formula; symmetry; theory; result
barium zinc bismuth phosphide Ba4Zn2Bi3P; Cm, monoclinic; MACE-MPA-0 (machine-learned potential); "Hill shear modulus 14.05 GPa; Young's modulus (Voigt–Reuss–Hill average) 36.70 GPa; Hill-averaged Poisson ratio 0.306; speed of sound (longitudinal, polycrystalline) 2.856 km s⁻¹; isotropic aggregate VS 1.511 km s⁻¹; ΘD (elastic) 152.2 K"
zinc tin lead antimonide Zn2SnPbSb4; I-4, tetragonal; SevenNet-l3i5 (machine-learned potential); "Hill shear modulus 9.34 GPa; Young's modulus (Voigt–Reuss–Hill average) 26.00 GPa; highest phonon frequency at q = 0 for the cell used in the calculation 176.0 cm^-1; ΔE_mix vs. I-42d ZnSnSb2 and I-42d ZnPbSb2 -14.27 meV/atom; Hill-averaged Poisson ratio 0.391; speed of sound (longitudinal, polycrystalline) 2.991 km s⁻¹"
scandium vanadium nitride ScV2N2; Immm, orthorhombic; MACE-MPA-0 (machine-learned potential); "Hill shear modulus 87.67 GPa; Young's modulus (Voigt–Reuss–Hill average) 224.2 GPa; Hill-averaged Poisson ratio 0.279; speed of sound (longitudinal, polycrystalline) 7.526 km s⁻¹; isotropic aggregate VS 4.170 km s⁻¹; ΘD (elastic) 612.4 K"
Rb3Cd2Cl7; I4/mmm; optB88-vdW; "Hill shear modulus 10.44 GPa; Young's modulus (Voigt–Reuss–Hill average) 27.58 GPa; elastic stiffness c11 51.22 GPa; elastic stiffness c12 11.30 GPa; elastic stiffness c13 14.95 GPa"
strontium calcium oxide SrCaO4; P2/c, monoclinic; BLYP+D3(BJ); "Hill shear modulus 38.67 GPa; Young's modulus (Voigt–Reuss–Hill average) 100.5 GPa; highest phonon frequency at q = 0 for the cell used in the calculation 811.8 cm^-1; ΔE_mix vs. C2/c SrO2 and C2/c CaO2 12.79 meV/atom; Hill-averaged Poisson ratio 0.299; speed of sound (longitudinal, polycrystalline) 5.997 km s⁻¹"
lead lanthanum tantalum oxide Pb2LaTaO6; R-3, rhombohedral; SevenNet-0 (machine-learned potential); "Hill shear modulus 29.25 GPa; Young's modulus (Voigt–Reuss–Hill average) 79.14 GPa; elastic stiffness c11 134.8 GPa; elastic stiffness c12 90.77 GPa; elastic stiffness c13 56.57 GPa; elastic stiffness c33 134.4 GPa"
strontium nickel phosphide SrNiP; P-6m2, hexagonal; MACE-MPA-0 (machine-learned potential); "Hill shear modulus 43.64 GPa; Young's modulus (Voigt–Reuss–Hill average) 108.9 GPa; elastic stiffness c11 150.3 GPa; elastic stiffness c12 52.92 GPa; elastic stiffness c13 35.05 GPa; elastic stiffness c33 111.5 GPa"
SrCa2NSb; P4/mmm, tetragonal; GAM; "Hill shear modulus 39.46 GPa; Young's modulus (Voigt–Reuss–Hill average) 91.95 GPa; elastic stiffness c11 96.26 GPa; elastic stiffness c12 27.44 GPa; elastic stiffness c13 18.57 GPa; elastic stiffness c33 90.95 GPa"
copper zinc arsenide CuZnAs; P63mc, hexagonal; PET-MAD-S 1.6 (machine-learned potential); "Hill shear modulus 32.08 GPa; Young's modulus (Voigt–Reuss–Hill average) 84.72 GPa; elastic stiffness c11 163.4 GPa; elastic stiffness c12 71.57 GPa; elastic stiffness c13 39.37 GPa; elastic stiffness c33 107.2 GPa"
Ba-Mg-Ga-Sn compound BaMgGaSn2; I-4m2, tetragonal; PET-MAD-S 1.6 (machine-learned potential); "Hill shear modulus 8.43 GPa; Young's modulus (Voigt–Reuss–Hill average) 23.70 GPa; elastic stiffness c11 54.48 GPa; elastic stiffness c12 32.63 GPa; elastic stiffness c13 36.78 GPa; elastic stiffness c33 54.29 GPa"
hafnium titanium aluminum carbide Hf2TiAlC4; Pmmm, orthorhombic; SevenNet-l3i5 (machine-learned potential); "Hill shear modulus 147.0 GPa; Young's modulus (Voigt–Reuss–Hill average) 355.9 GPa; Hill-averaged Poisson ratio 0.211; speed of sound (longitudinal, polycrystalline) 6.820 km s⁻¹; isotropic aggregate VS 4.129 km s⁻¹; ΘD (elastic) 601.0 K"
Ni5GeSi; P4/mmm, tetragonal; PET-OMat-S (machine-learned potential); "Hill shear modulus 77.63 GPa; Young's modulus (Voigt–Reuss–Hill average) 204.2 GPa; elastic stiffness c11 258.9 GPa; elastic stiffness c12 133.6 GPa; elastic stiffness c13 155.3 GPa; elastic stiffness c33 252.8 GPa"
indium gallium aluminum phosphide In2Ga3AlP6; P-4m2, tetragonal; GFN1-xTB (tight binding); "Hill shear modulus 34.32 GPa; Young's modulus (Voigt–Reuss–Hill average) 88.89 GPa; elastic stiffness c11 123.6 GPa; elastic stiffness c12 35.38 GPa; elastic stiffness c13 57.29 GPa; elastic stiffness c33 103.1 GPa"
Ta-Mo-W compound Ta4MoW5; P4/mmm, tetragonal; PET-OMAD-S (machine-learned potential); "Hill shear modulus 74.07 GPa; Young's modulus (Voigt–Reuss–Hill average) 201.6 GPa; elastic stiffness c11 346.7 GPa; elastic stiffness c12 191.9 GPa; elastic stiffness c13 189.3 GPa; elastic stiffness c33 340.7 GPa"
Ga2Al2As3Bi; Cmm2, orthorhombic; DFT (PBEsol); "Hill shear modulus 33.77 GPa; Young's modulus (Voigt–Reuss–Hill average) 85.50 GPa; Hill-averaged Poisson ratio 0.266; speed of sound (longitudinal, polycrystalline) 4.497 km s⁻¹; isotropic aggregate VS 2.539 km s⁻¹; ΘD (elastic) 288.1 K"
Au2SiS3; Cmc21, orthorhombic; MACE-MPA-0 (machine-learned potential); "Hill shear modulus 12.51 GPa; Young's modulus (Voigt–Reuss–Hill average) 28.70 GPa; Hill-averaged Poisson ratio 0.147; speed of sound (longitudinal, polycrystalline) 2.232 km s⁻¹; isotropic aggregate VS 1.436 km s⁻¹; ΘD (elastic) 163.6 K"